With MACE-MPA-0 (machine-learned potential), we obtain for RbKCu₂H₄ [F-43m, No. 216] (remark: doubtful: the cell and its end members may not have kept one structure) a mixing enthalpy with respect to I-42d KCuH₂ and I-42d RbCuH₂ of 3.005 meV per atom.